Simulation summary

[rSCAN] rhombohedral Sc₂AsPO₆ (R3m): mixing enthalpy with respect to R3m ScAsO₃ and R3m ScPO₃ = 4.111 meV atom⁻¹
[HISS] WMoSSe3 (P-6m2): calculated largest gap near EF = 1.054 eV, calculated E_gap (HOMO-LUMO) = 1.054 eV